DFT results

With PBEsol, we obtain for NaIBr3 in P-1 (remark: doubtful) a hole mass (harmonic mean over directions) of 1.543 m_e.
With r2SCAN+SOC, we obtain for a neutral P interstitial in LaMnRuP2 in I-4m2 (25-atom cell) a density of states within about 0.4 eV of the Fermi level of 0.578 states/eV per atom.
Calculations on the ordered Mg0.5Zn0.5Ag(110) surface in Fm-3m (4.5 Å thin film) with PBEsol (remark: doubtful) yield a density of states within about 0.2 eV of the Fermi level of 0.485 states/eV per atom.
With r²SCAN, we obtain for the Zr2N(110) surface in I4_1/amd (7.9 Å thin film) a theoretical band gap of 0.0 eV.
With LDA, we obtain for neutral interstitial O (O_i) in Fe3Ni20B6 in Fm-3m (29-atom cell, chemical potentials of the pure elements) (remark: doubtful: it includes the strain energy of another functional's geometry) a formation energy of 1.4 eV.
Calculations on the MgIn2P2(10-10) surface in P6_3/mmc (10.2 Å thin film) with r²SCAN yield a density of states within about 0.2 eV of the Fermi level of 0.576 states/eV per atom.
Calculations on TiF in R-3m with r²SCAN yield a density of states within about 0.2 eV of the Fermi level of 0.327 states/eV per atom and a mean Fermi velocity of 1.576 10⁵ m/s.
Calculations on a Ni-for-Cd substitution (Ni_Cd) in Ag2CdSiS4 in Pmn2_1 (1 in every 4 substituted) with r²SCAN yield a net spin moment of the cell of 2 μB and a largest spin moment on one atom of 1.431 μB.
When ZnGeN2 (Pna21) is measured, the band gap is 3.4 eV (direct). With GW (G0W0 from r2SCAN), we obtain for ZnGeN2 in I-42d a theoretical widest gap near the Fermi level of 2.966 eV and a theoretical gap between filled and empty levels of 2.966 eV.
With HSE06, we obtain for a neutral Sr vacancy in NaSrBO3 in P21/c (48-atom cell) a theoretical widest gap near the Fermi level of 5.111 eV, a theoretical gap between filled and empty levels of 0.096 eV, a net spin moment of the cell of 2 μB and a largest spin moment on one atom of 0.223 μB.
Calculations on a neutral vacancy on the N sublattice (V_N) in Mo2N in Pmmn (nitrogen-rich, 24 atoms/cell) with SevenNet-0 (machine-learned potential) yield a formation energy of 1.1 eV.
Calculations on a neutral Ag antisite on the Ga site (Ag_Ga) (5-fold site) in Sr2AgGa3Ge4 in P-4m2 (30-atom simulation cell) with r²SCAN yield a density of states within about 0.4 eV of the Fermi level of 0.305 states/eV per atom.
With HSE12s, we obtain for the SrZrPI(11-20) surface in R3m (4.0 Å thin film) (remark: doubtful: this k-mesh is coarse for a metal) an ionization energy of 2.8 eV.
With r²SCAN, we obtain for the BeCdSSe(11-20) surface in P3m1 (5.7 Å thin film) a surface energy of 0.2 J/m2.
Calculations on the SrNiH6(11-20) surface in R-3m (7.0 Å thin film) with PBEsol yield a surface energy of 0.7 J/m2.
Calculations on Se substituting for N in Ti2AlN in P63/mmc (1 in 8) with SevenNet-l3i5 (machine-learned potential) yield a substitution energy of 3.5 eV.
Calculations on the (110) surface of BaPdS2 in Cmcm (17.0 Å film) with HSEsol yield a theoretical smallest direct gap of 1.525 eV.
With PBEsol, we obtain for the Ir2Rh(001) surface in I4_1/amd (17.2 Å thin film) a theoretical band gap of 0.0 eV.
Calculations on the CsYMnBr6(11-20) surface in P312 (14.0 Å thin film) with HISS yield a largest spin moment on one atom of 4.705 μB.
With HSE06, we obtain for the (11-20) surface of NiGeO3 in R-3 (9.9 Å film) a largest spin moment on one atom of 1.754 μB.
Calculations on a Ge-for-Al substitution (Ge_Al) in NiAl2O4 in Fd-3m (1 in every 16 substituted) with PBEsol yield a density of states within about 0.4 eV of the Fermi level of 0.436 states/eV per atom, a spin polarisation near the Fermi level of -99.95 %, a net spin moment of the cell of 15 μB and a largest spin moment on one atom of 1.495 μB.
Calculations on a Zr-for-Sn substitution (Zr_Sn) in IrSn in P-3m1 (1 in every 18 substituted) with r²SCAN yield a lattice constant a of 3.994 Å, a lattice constant c of 5.636 Å, a mean distance from the doped site to its 6 nearest neighbours of 2.743 Å and a change in volume per atom of 0.244 %.
With r²SCAN, we obtain for the neutral F self-interstitial (F_i) in TlFeF6 in R-3 (32-atom cell, chemical potentials of the pure elements) a formation energy of 0.4 eV.
With PET-MAD-S 1.6 (machine-learned potential), we obtain for a neutral In antisite on the Pt site (In_Pt) (next to 6 In and 2 Pt) in Pt3In4 in R-3m (indium-rich, 28 atoms/cell) a formation energy of -0.5 eV.